Simulation summary

Al4 Co1 Pt1 Rh1 (space group C2/m); optB88-vdW (remark: doubtful: it includes the strain energy of another functional's geometry); formation energy: -0.80 eV per atom
Mo2 Se4 Te4 Ti1 W1 (space group Cm); vdW-DF2; formation energy: -0.36 eV per atom
Ba3 Sn4 Zn2 (space group C2/m); HSE06; formation energy: -0.62 eV per atom
Sc6BiSe3 (space group P21/m); PBEsol; formation energy: -1.14 eV per atom
ordered Sn0.25Ge0.75 (space group R-3); r²SCAN+rVV10 (remark: doubtful: it includes the strain energy of another functional's geometry); formation energy: 0.14 eV per atom
Ge1 La2 Pd2 (space group P4/mbm); r²SCAN; formation energy: -0.85 eV per atom
MoWPd2Pt2 (space group Pmm2); LDA (remark: doubtful: it includes the strain energy of another functional's geometry); formation energy: -0.28 eV per atom
MnPt3 (space group P63/mmc); HSE06 (remark: doubtful: it includes the strain energy of another functional's geometry); formation energy: -0.51 eV per atom
Ag8 Hf1 (space group I4/mmm); vdW-DF2 (remark: doubtful: it includes the strain energy of another functional's geometry); formation energy: 0.17 eV per atom
RbKOsO2F4 (space group Cm); rSCAN (remark: doubtful: it includes the strain energy of another functional's geometry); formation energy: -2.21 eV per atom
Ge2 Ir1 Pd1 (space group Pmn2_1); r²SCAN+SOC; formation energy: -0.40 eV per atom
Ba3Ca3As2P4 (space group P-62m); r²SCAN+SOC; formation energy: -1.25 eV per atom